Calculated properties

monoclinic indium zirconium telluride (In2ZrTe3) (space group C2/m), (010)-oriented surface, film 12.8 angstroms in thickness
functional: GGA-PBEsol
calculated VBM–CBM gap: 0.00 eV

trigonal barium aluminum tin hydride (BaAlSnH) (space group P3m1), neutral vacancy on the Ba sublattice (V_Ba), periodic cell with 36 atoms
functional: DFT-LDA
remark: doubtful: the moment doesn't fit the electron count, so bands are partly filled on this k-mesh
calculated largest gap near E_F: 0.669 eV
calculated gap between the highest occupied and lowest unoccupied levels: 0.000 eV

monoclinic rubidium cadmium zinc oxide (Rb2CdZn2O4) (space group C2/m), neutral O self-interstitial (O_i), periodic cell with 36 atoms
functional: HSE
calculated largest gap near E_F: 2.733 eV
calculated gap between the highest occupied and lowest unoccupied levels: 2.733 eV

monoclinic CsSnFBr2(010) surface (space group P21/m), film 6.6 angstroms in thickness
functional: vdW-DF3-opt1
remark: doubtful: it includes the strain energy of another functional's geometry
γ_surf: 0.31 J/m^2

triclinic CsGeBrI2 (space group P1)
functional: HSE
calculated largest gap near E_F: 0.853 eV
calculated gap between the highest occupied and lowest unoccupied levels: 0.853 eV

Ru7IrSi8 (space group Fmmm)
functional: HISS
remark: doubtful
N(E) within ~0.4 eV of E_F: 0.119 states/eV per atom

hexagonal titanium nickel germanide (TiNi6Ge6) (space group P6/mmm), (10-11)-oriented surface, film 3.8 angstroms in thickness
functional: MACE-MPA-0 (machine-learned potential)
γ_surf: 1.25 J/m^2

hexagonal lanthanum gold zinc silicide (La2AuZnSi2) (space group P-6m2), (11-20)-oriented surface, film 8.5 angstroms in thickness
functional: r²SCAN
nearest-neighbor distance averaged over all atoms: 2.663 Å
separation of the film's two opposite outermost atomic planes: 6.608 Å
closest atom–atom distance: 2.379 Å

orthorhombic GaAl2PAs2(001) surface (space group Immm), film 5.7 angstroms in thickness
functional: DFT-LDA
remark: doubtful: it includes the strain energy of another functional's geometry
γ_surf: 1.04 J/m^2

monoclinic bismuth indium sulfide (BiIn3S6) (space group P21/m), (010)-oriented surface, film 5.8 angstroms in thickness
functional: r²SCAN
calculated lowest direct bandgap: 0.963 eV

BaCuO2 (space group P4/mmm), neutral Cu vacancy, 32-atom cell, from the pure elements
functional: GAM
remark: doubtful: it includes the strain energy of another functional's geometry
energy of formation: 1.12 eV

orthorhombic tantalum nickel boride (TaNiB) (space group Cmcm), (001)-oriented surface, film 9.1 angstroms in thickness
functional: WC
remark: doubtful: it includes the strain energy of another functional's geometry
γ_surf: 3.43 J/m^2